Within AM05, NaPbH (sodium lead hydride) (space group P2_1/m, no. 11) is found to have a modulus of rigidity (Hill average) of 8.19 GPa, a Young's modulus E in the Hill approximation of 20.93 GPa, a VRH Poisson's ratio of 0.277, a polycrystalline longitudinal sound velocity of 2.179 km s⁻¹, a shear sound speed (polycrystalline) of 1.210 km s⁻¹ and a Debye temperature derived from elastic moduli of 141.3 K.
KAg2YCl6 (space group R-3) was studied in r2SCAN, where its conduction-band effective mass equals 0.52 m₀.
Within AM05, Mg2HfZr3In6 (space group I4mm) (at 4.5 GPa) is found to have a density of electronic states g(E) within roughly 0.4 eV on either side of the Fermi level of 0.547 states/eV per atom.
Within optB88-vdW, intermetallic CoNi2 (space group I4/mmm, no. 139) is found to have an E_f of 0.0 eV/atom.